Computed values

trigonal antimony(III) iodide, sheet, 2 layers
functional: PET-OMat-S+D3(BJ) (machine-learned potential)
cleavage energy: 0.22 J/m²

VNbSe4 (space group P2/m), sheet, 2 layers
functional: PBE+D3(BJ)
cleavage energy: 0.62 J/m²